Simulation summary

| Crystal | Space group | Theory | Result |
|---|---|---|---|
| palladium gold indium antimonide PdAu2InSb2 | P-4m2 | PBEsol | softest optical mode frequency at q = 0 (negative if unstable) -49.73 1/cm |
| TiGeO4 | P-421m | r2SCAN | softest optical mode frequency at q = 0 (negative if unstable) 76.24 1/cm; Tr(κL)/3 at 300 K 9.108 W/(m K); basal-plane (⊥ c) lattice thermal conductivity at T = 300 K 9.247 W/(m K); lattice thermal conductivity κL along c at 300 K 8.830 W/(m K); average lattice thermal conductivity of the isotopically pure crystal at 300 K 9.180 W/(m K) |